| compound | system | functional | remark | result |
|---|---|---|---|---|
| a-SiO$_{2}$ with a surface OH coverage of 4.1 per nm² | reaction O-H* + Hf(MeCp)2Me2 → O-Hf(MeCp)2Me* + CH4 (Hf(MeCp)2Me2 = dimethylbis(methylcyclopentadienyl)hafnium) at a full inhibitor layer of (dimethylamino)trimethylsilane (bound by SiMe3(NMe2) + H* → SiC3H9* + C2H7N; 2.8 per nm²), 1.45 nm² cell, gas at 10 Pa | transition-state theory on HSE06-D3(BJ)//r²SCAN+rVV10 | not checked against measurements; from a constrained structure, not a true saddle; one patch of a glass that a learned potential made; the slab has a lower form; with estimated vibrations | Arrhenius activation energy of the reaction from the adsorbed state at 250 °C 2.43 eV; base-10 logarithm of the unimolecular rate constant from the adsorbed state in s⁻¹ at 250 °C -11.2; log10 of the reaction probability per surface collision at 250 °C -23.7 |
| a-Si$_{3}$N$_{4}$ with 4.3 NH$_{2}$/nm² and 4.3 NH/nm² | reaction N-H* + SiH2(NEt2)2 → N-SiH2(NEt2)* + HNEt2 (SiH2(NEt2)2 = bis(diethylamino)silane), 2.33 nm² cell, gas at 10 Pa | transition-state theory on rev-vdW-DF2//r²SCAN+rVV10 | this method missed its lab check on sticking probabilities; its edge-sharing tetrahedra may be unusually reactive; one patch of a glass that a learned potential made; the slab has a lower form | Arrhenius activation energy of the reaction from the adsorbed state at 250 °C 1.22 eV; base-10 logarithm of the unimolecular rate constant from the adsorbed state in s⁻¹ at 250 °C -0.2; log10 of the reverse rate constant in s⁻¹ at 250 °C -1.8; log10 of the reaction probability per surface collision at 250 °C -12.4 |